compound; space group; system; experimental value; theory; result
ordered Mg0.5Hg0.5Se; P-4m2; (001) in-plane biaxial strain of +2.4%; -; RS-DDH; theoretical min. direct gap 1.350 eV
Cd3Zn3S5Se; P3m1; lattice parameters set to Mg3Zn3S5Se values; -; HSE06; theoretical min. direct gap 2.488 eV
CdScAlSe3Te; P1; -; -; PBEsol; theoretical min. direct gap 1.862 eV
ordered CaTiSn0.5Si0.5O5; C2; (010) biaxial strain, ε_∥ = +2.25%, ε_⊥ = 0; -; rev-vdW-DF2; theoretical min. direct gap 2.765 eV
Ca4N2ClI; P-6m2; -2% uniaxial strain along [11-20]; -; r2SCAN0; theoretical min. direct gap 4.464 eV
LuInSe2; R3m; (0001) biaxial strain, ε_∥ = +1%, ε_⊥ = 0; -; HISS; "theoretical min. direct gap 2.401 eV; energy difference ΔE with respect to the unstrained lattice 1.653 meV per atom; average in-plane normal stress (+ tensile, − compressive) 0.937 GPa"
AgCd2AlTe4; I-42m; -; -; PBEsol; theoretical min. direct gap 0.864 eV
zinc-blende CdSe; F-43m; (110) in-plane biaxial strain of -1.2%; unstrained CdSe (sphalerite, F-43m): band gap 1.7 eV (300 K, direct); GLLB-SC; theoretical min. direct gap 1.351 eV
AlP; P42/mnm; (100) in-plane biaxial strain of +1.5%; unstrained AlP (F-43m): smallest direct gap 3.6 eV (298 K); PBEsol+D3(BJ); theoretical min. direct gap 1.546 eV
Bi2Sb2S3Se3; R3m; -; -; HSE06+D3(BJ); "theoretical min. direct gap 0.725 eV; directionally averaged hole effective mass (harmonic mean) 0.406 m0"
hexagonal La2O3; P-3m1; -; La2O3 (C-form, Ia-3): optical gap 5.6 eV (film, onset of strong absorption, UV absorption edge); DD-RSH-CAM; theoretical min. direct gap 6.485 eV
ordered Pb2CdSe2.5Te0.5; P-3m1; -; -; BEEF-vdW; theoretical min. direct gap 0.634 eV
BaLaCl5; C2/c; -; -; GW (G0W0 from HSE06); theoretical min. direct gap 6.948 eV
Na2HfSO6; R-3; -; -; HSE06; theoretical min. direct gap 5.088 eV
CdGaAsSe; R3m; -; -; LDA; theoretical min. direct gap 0.173 eV
AuAlSe2; I-42d; -; -; evGW@r2SCAN; theoretical min. direct gap 1.250 eV